## solid Ag4(C6H14PSSe)4 (C6H14PSSe has SMILES CC(C)P(=S)([Se-])C(C)C), molecular crystal, P21/c, Z = 4 (primitive cell), ordered model of the disordered structure
rev-vdW-DF2 results
mean bond length ⟨d(Ag–S)⟩: 2.513 Å
mean bond length ⟨d(Ag–Se)⟩: 2.635 Å
average bridged Ag–Ag distance: 3.017 Å
closest approach of carbon and hydrogen atoms in different molecules: 2.52 Å
closest approach of sulfur and hydrogen atoms in different molecules: 2.78 Å
shortest nonbonded H...H distance between molecules: 2.10 Å